DFT results

formula; space group; system; functional; remark; result
MgO3V; Cmcm; -; HSE; -; "computed E_LUMO − E_HOMO 4.010 eV; maximum local spin moment 0.793 μB"
B2 CoGa; Pm-3m; As_Co center, site fraction 1/16; r2SCAN+rVV10; doubtful: the cells may be in different spin or electronic states, so their differences needn't come from the stated change; energy of substitution 2.2 eV
Lu2Te3; R-3; (11-20) slab, 7.3 Å thick; HSE; -; "average distance from each atom to its closest neighbor 2.917 Å; distance between the top and bottom atomic planes of the slab 5.597 Å; smallest interatomic separation 2.889 Å"
Al4HfNi2Y; Amm2; (010) slab, 6.1 Å thick; HSE; -; density of states within about 0.2 eV of the Fermi energy 0.549 states/eV per atom
BiGa2Sn2; P4/mbm; -; PET-OMAD-S (machine-learned potential); without LO-TO splitting; top zone-centre optical mode 146 cm^-1
CuMoTi; P4/nmm; -; HISS; -; density of states within about 0.4 eV of the Fermi energy 0.375 states/eV per atom
Ga3NbZr4; I4/mcm; Ta_Zr center, 4.17% Ta substitution; HISS; -; density of states within about 0.4 eV of the Fermi energy 0.722 states/eV per atom
I4In2KNa; P2/m; neutral In_Na center, 32-atom host supercell, chemical potentials taken from the elemental phases; r²SCAN; -; ΔE_f 1.8 eV
Pt7Sr3Zn2; C2/m; neutral Zn_i center, 48-atom host supercell, chemical potentials taken from the elemental phases; r²SCAN; -; ΔE_f 2.7 eV
TaMoS3Se; P-3m1; neutral Se vacancy, 36-atom cell, from the pure elements; r2SCAN+rVV10; -; ΔE_f 2.4 eV
RhSn; P63/mmc; (11-20) surface, 7.8 Å film; LDA; -; density of states within about 0.2 eV of the Fermi energy 0.393 states/eV per atom
AlIr2W; P4/mmm; (110) slab, 10.0 Å thick; HSE; -; E_vac − E_F 4.8 eV
Hf3Ta3V2Zr; R3; -; GGA-PBEsol; -; "mass per unit volume 12.81 g cm⁻³; average distance from each atom to its closest neighbor 2.731 Å; a-axis lattice constant 8.078 Å; lattice constant c 8.748 Å; average bond length from Zr to its 11 closest atoms 3.065 Å; average bond length from V to its 11 closest atoms 2.923 Å"
AgCaLaSi3; Fmmm; Zn_Si center (site 1 of 2), site fraction 1/12; LDA; -; density of states within about 0.4 eV of the Fermi energy 0.357 states/eV per atom
NiPdSn; P-62m; (10-10) slab, 6.1 Å thick; SG4; doubtful: it includes the strain energy of another functional's geometry; surface energy 1.6 J/m²
BaMnWO6; P312; -; HSE; -; "computed maximum gap around the Fermi energy 3.727 eV; computed E_LUMO − E_HOMO 3.727 eV; maximum local spin moment 2.766 μB"
Hf2N4Zr; Cmcm; -; HISS; -; "computed maximum gap around the Fermi energy 1.132 eV; computed E_LUMO − E_HOMO 1.132 eV"
Cu3SbSe4; Pmn21; neutral V_Se center (site 2 of 3), 32 atoms/cell; HSE; -; density of states within about 0.4 eV of the Fermi energy 0.096 states/eV per atom
BCGa2Nb4; P-31m; -; SevenNet-l3i5 (machine-learned potential); -; volume per atom 15 Å³/atom
Pd4W; R-3m; (10-11) slab, 9.5 Å thick; WC; doubtful: it includes the strain energy of another functional's geometry; surface energy 2.2 J/m²
Mg2Zn3S4Se; I-4m2; (100) surface, 5.8 Å film; HSE12; -; computed E_g^dir 3.605 eV
Ti2Pt3Zn; C2/m; -; LDA; -; "density of states within about 0.4 eV of the Fermi energy 0.727 states/eV per atom; maximum local spin moment 0.001 μB"
Pt5TiV4; P4/mmm; -; GGA-PBEsol; -; lowest optical-branch frequency at the BZ center (negative for an imaginary mode) 51.19 cm^-1
GeLa6Te5; C2/m; Se_Te center (site 3 of 3), site fraction 1/15; HSE; -; density of states within about 0.4 eV of the Fermi energy 0.422 states/eV per atom
AcAt3; -; (0001) film, about 12 Å thick, with I for the outermost At; r²SCAN; -; E_vac − E_CBM 3.0 eV
Ta3MoAs3P; Cm; -; r2SCAN+SOC; -; density of states within about 0.2 eV of the Fermi energy 0.367 states/eV per atom
AuCrPd3; C2/c; (001) slab, 9.0 Å thick; r²SCAN; not the ground state; computed band gap 0.0 eV
Cu8In3Sn; Cm; neutral N_i center, 36 atoms/cell; HISS; -; density of states within about 0.4 eV of the Fermi energy 0.191 states/eV per atom
ScTiCo2; P4/mmm; -; PBEsol+DMFT; -; "largest persistent d-electron local moment in the paramagnet 0.365 μB; largest unscreened (instantaneous) d-shell local moment 1.615 μB; quasiparticle mass enhancement 1.647"
Ga5PSb4; Imm2; -; r²SCAN; -; electron band mass 0.04 m_e
Mg2RhSi; P63/mmc; (10-10) slab, 10.8 Å thick; SCAN+rVV10; doubtful; density of states within about 0.2 eV of the Fermi energy 0.380 states/eV per atom
Cu2SiS2Se; Imm2; (010) surface, 11.0 Å film; HSE; -; computed band gap 1.5 eV